DFT results

Crystal; Space group; Case; Theory; Remark; Result
SnZnSe2; #160; -; PBEsol+D3; -; "Hill shear modulus 15.94 GPa; Young's modulus (Voigt–Reuss–Hill average) 42.11 GPa; single-crystal elastic constant C11 71.21 GPa; single-crystal elastic constant C12 27.62 GPa; single-crystal elastic constant C13 23.06 GPa"
RuPd4AlI2; I4/mmm; sheet, 2 layers; PBE+D3(BJ); -; energy of cleavage 0.50 J/m²
TiMn2Sn; #40; -; PW91; doubtful; "density of states N(E) averaged over approximately EF ± 0.2 eV 0.852 states/eV per atom; spin polarisation in the vicinity of the Fermi level -11.08 %; maximum spin magnetic moment on a single atom 2.192 μB"
Ga4AlPAs4(100); #44; 8.0 Å thick film; r2SCAN+D4; doubtful: it includes the strain energy of another functional's geometry; specific surface energy 0.90 J/m²